Calculated properties

[LDA] ScCu9In2 intermetallic (C2/m, no. 12), neutral vacancy on the copper sublattice (site 1 of 3), 36-atom supercell, referenced to the pure elements (remark: doubtful: it includes the strain energy of another functional's geometry): energy of formation = 0.9 eV
[BEEF-vdW] Hf6Si2P (P31m, no. 157), neutral vacancy on the silicon sublattice, 54-atom supercell, referenced to the pure elements (remark: doubtful: it includes the strain energy of another functional's geometry): energy of formation = 3.8 eV